the reaction Co(CO)3(NO)(g) + Si2H6(g) → CoSi2(s) + 3 CO(g) + 1/2 H2(g) + NH3(g) + H2O(g) was studied in ωB97M-V with measured sublimation enthalpies and rev-vdW-DF2's formation energy of the solid (remark: this method missed its lab check), where its enthalpy change of the reaction at 298 K equals -5.42 eV. Within CCSD(T) with measured sublimation enthalpies, the reaction RuOF4(g) + 3 H2(g) → Ru(s) + H2O(g) + 4 HF(g) is found to have an enthalpy change of the reaction at 298 K of -6.49 eV. the reaction 3 Rh(acac)3(g) + 4 SiH4(g) → Rh3Si4(s) + 9 CH3CCH(g) + 9 CH2CO(g) + 7/2 H2(g) + 9 H2O(g) (acac: acetylacetonate) was studied in ωB97M(2) with measured sublimation enthalpies and rev-vdW-DF2's formation energy of the solid (remark: the same calculation in ωB97M-V missed its lab check), where its enthalpy change of the reaction at 298 K equals 19.11 eV. the reaction Ta(CH3O)5(g) + 2 SiCl4(g) → TaSi2(s) + 5 CO(g) + 7/2 H2(g) + 8 HCl(g) was studied in ωB97M(2) with measured sublimation enthalpies and rev-vdW-DF2's formation energy of the solid (remark: the same calculation in ωB97M-V missed its lab check), where its enthalpy change of the reaction at 298 K equals 13.46 eV. the reaction Mo(PhMe)2(g) + 7 HCHO(g) → Mo(s) + 7 C2H2(g) + 7 CO(g) + 8 H2(g) was studied in ωB97M(2) with measured sublimation enthalpies (remark: the same calculation in ωB97M-V missed its lab check), where its enthalpy change of the reaction at 298 K equals 14.88 eV. the reaction 3 Mo((CH3)3CN)2(N(CH3)2)2(g) + SiH3CH3(g) → Mo3Si(s) + 6 CH3C(CH2)CH3(g) + 6 CH3NCH2(g) + HCN(g) + 17/2 H2(g) + 5/2 N2(g) was studied in ωB97M-V with measured sublimation enthalpies and rev-vdW-DF2's formation energy of the solid (remark: this method missed its lab check), where its enthalpy change of the reaction at 298 K equals 5.63 eV. the overall reaction RhCl(CO)₂(g) + (1/3) Al(CH₃)₃(g) → Rh(s) + (1/3) AlCl₃(g) + (1/2) C₂H₆(g) + 2 CO(g) was studied in CCSD(T) with measured sublimation enthalpies, where its enthalpy change of the reaction at 298 K equals -1.73 eV. the reaction NbF₅(g) + 13/2 Si₂H₆(g) → NbSi₂(s) + 5/4 SiF₄(g) + 39/4 SiH₄(g) was studied in ωB97M-V with measured sublimation enthalpies and rev-vdW-DF2's formation energy of the solid (remark: this method missed its lab check), where its enthalpy change of the reaction at 298 K equals -6.08 eV. Within ωB97M(2) with measured sublimation enthalpies and rev-vdW-DF2's formation energy of the solid, the reaction 5/2 [AlCl3]2(g) + TiF4(g) + 7/2 H2(g) → TiAl(s) + 4 AlCl2F(g) + 7 HCl(g) (remark: the same calculation in ωB97M-V missed its lab check) is found to have an enthalpy change of the reaction at 298 K of 9.73 eV. Within ωB97M(2) with measured sublimation enthalpies and rev-vdW-DF2's formation energy of the solid, the reaction 2 Ni(CH2CHCH2)Cp(g) + SiHCl3(g) + 3 H2(g) → Ni2Si(s) + 2 CpH(g) + 2 CH3CHCH2(g) + 3 HCl(g) (remark: the same calculation in ωB97M-V missed its lab check) is found to have an enthalpy change of the reaction at 298 K of 1.44 eV. the reaction TiCpCl3(g) + 7/2 SiH4(g) → TiSi2(s) + 3/2 SiCl2(g) + 5/2 C2H4(g) + 9/2 H2(g) was studied in CCSD(T) with measured sublimation enthalpies and rev-vdW-DF2's formation energy of the solid, where its enthalpy change of the reaction at 298 K equals 2.21 eV. Within CCSD(T) with measured sublimation enthalpies and rev-vdW-DF2's formation energy of the solid, the deposition reaction MoO₂Cl₂ + 2 SiCl₄ + 7 H₂ → MoSi₂ + 10 HCl + 2 H₂O (solid MoSi₂, all other species gaseous) is found to have an enthalpy change of the reaction at 298 K of 3.59 eV. Within ωB97M(2) with measured sublimation enthalpies and rev-vdW-DF2's formation energy of the solid, the reaction 9 Cu(dmap)2(g) + 22 Al(CH3)3(g) → Cu9Al4(s) + 18 Al(dmap)(CH3)2(g) + 30 CH3(g) (dmap: 1-dimethylamino-2-propoxide) (remark: the same calculation in ωB97M-V missed its lab check) is found to have an enthalpy change of the reaction at 298 K of 6.73 eV. Within ωB97M(2) with measured sublimation enthalpies and rev-vdW-DF2's formation energy of the solid, the reaction 7 AlH3(N(CH3)3)(g) + TiCl4(g) → Al3Ti(s) + 4 AlH2Cl(g) + 7 N(CH3)3(g) + 13/2 H2(g) (remark: the same calculation in ωB97M-V missed its lab check) is found to have an enthalpy change of the reaction at 298 K of 2.54 eV. the reaction 2 CoCp2(g) + 5 Al(CH3)3(g) + 35/2 H2(g) → Co2Al5(s) + 10 C2H4(g) + 15 CH4(g) was studied in ωB97M-V with measured sublimation enthalpies and rev-vdW-DF2's formation energy of the solid (remark: this method missed its lab check), where its enthalpy change of the reaction at 298 K equals -13.26 eV. the reaction 1/2 [ScCl3]2(g) + 3 [AlI3]2(g) + 6 H2(g) → Al3Sc(s) + 3 AlClI2(g) + 12 HI(g) was studied in ωB97M(2) with measured sublimation enthalpies and rev-vdW-DF2's formation energy of the solid (remark: the same calculation in ωB97M-V missed its lab check), where its enthalpy change of the reaction at 298 K equals 14.90 eV. the reaction 2 Ni(tmeda)Cl2(g) + 10 Al(CH3)2Cl(g) → Ni2Al3(s) + 7 Al(CH3)Cl2(g) + 2 tmeda(g) + 13 CH3(g) (tmeda: tetramethylethylenediamine) was studied in ωB97M(2) with measured sublimation enthalpies and rev-vdW-DF2's formation energy of the solid (remark: the same calculation in ωB97M-V missed its lab check), where its enthalpy change of the reaction at 298 K equals 19.07 eV. the reaction Ir(CH2CHCH2)(CO)3(g) → Ir(s) + 1/2 CH3CHCH2(g) + 1/2 CH2CCH2(g) + 3 CO(g) was studied in CCSD(T) with measured sublimation enthalpies, where its enthalpy change of the reaction at 298 K equals 1.65 eV. the reaction 11 AlH3(N(CH3)3)(g) + RuF5(g) → RuAl6(s) + 5 AlF(g) + 11 N(CH3)3(g) + 33/2 H2(g) was studied in CCSD(T) with measured sublimation enthalpies and rev-vdW-DF2's formation energy of the solid, where its enthalpy change of the reaction at 298 K equals -6.60 eV. Within ωB97M-V with measured sublimation enthalpies and rev-vdW-DF2's formation energy of the solid, the reaction TiBr4(g) + 3/2 SiH3Cl(g) → TiSi(s) + 1/2 SiHCl3(g) + 4 HBr(g) (remark: this method missed its lab check) is found to have an enthalpy change of the reaction at 298 K of 1.81 eV. Within ωB97M(2) with measured sublimation enthalpies and rev-vdW-DF2's formation energy of the solid, the reaction NiCp2(g) + 6 SiH2Cl2(g) → NiSi2(s) + 2 CpH(g) + 4 SiHCl3(g) + 3 H2(g) (remark: the same calculation in ωB97M-V missed its lab check) is found to have an enthalpy change of the reaction at 298 K of -1.40 eV. Within ωB97M(2) with measured sublimation enthalpies and rev-vdW-DF2's formation energy of the solid, the reaction WF6(g) + 7/2 SiH4(g) → WSi2(s) + 3/2 SiF4(g) + 7 H2(g) (remark: the same calculation in ωB97M-V missed its lab check) is found to have an enthalpy change of the reaction at 298 K of -7.12 eV. Within ωB97M(2) with measured sublimation enthalpies and rev-vdW-DF2's formation energy of the solid, the reaction Ni(tmeda)Cl2(g) + 2 SiH2I2(g) → NiSi(s) + tmeda(g) + SiCl2(g) + 2 H2(g) + 2 I2(g) (tmeda: tetramethylethylenediamine) (remark: the same calculation in ωB97M-V missed its lab check) is found to have an enthalpy change of the reaction at 298 K of 3.21 eV. Within ωB97M-V with measured sublimation enthalpies and rev-vdW-DF2's formation energy of the solid, the reaction IrCp(CO)2(g) + AlI3(g) + 1/2 H2(g) → IrAl(s) + CpH(g) + 2 CO(g) + 3/2 I2(g) (remark: this method missed its lab check) is found to have an enthalpy change of the reaction at 298 K of 1.95 eV.